With MEAM (force field), we obtain for Ni13V2 [P-1, triclinic] a bulk modulus K of 187 GPa.
Calculations on Al8Ni4Co3Mn [I4/mmm, tetragonal] with GGA-PBEsol yield a bulk modulus K of 181 GPa.
Calculations on NbC (columbium carbide) [P-6m2, hexagonal] with HSE06 yield a bulk modulus K of 295 GPa. Experiment gives NbC (Fm-3m) a bulk modulus of 320 GPa (298 K, isothermal).
With HSE06, we obtain for Sc3SiC [Pm-3m, cubic] a bulk modulus K of 117 GPa.
With GFN1-xTB (tight binding), we obtain for SnGeC4Si2 [I-4] a bulk modulus K of 183 GPa.
Calculations on AlPbO3 [Pm-3m, cubic] with HSE06 yield a bulk modulus K of 190 GPa.
With MACE-MPA-0 (machine-learned potential), we obtain for AuHg3Pt4Zr [Fmm2, orthorhombic] (remark: doubtful: it relaxed to a cell whose proportions differ from the given one's by over 8%) a bulk modulus K of 146 GPa.
With GGA-PBEsol, we obtain for ZnNiBa2 [R3m, rhombohedral] a bulk modulus K of 18 GPa.